First-principles data

hafnium nitride (HfN) (space group P6_3/mmc), uniaxial strain ∥ [0001]: -1.5% | MS-PBEl | DOS within ~0.2 eV of E_F: 0.236 states/eV per atom | E_strain: 4.578 meV/atom | uniaxial stress (tension positive): -8.223 GPa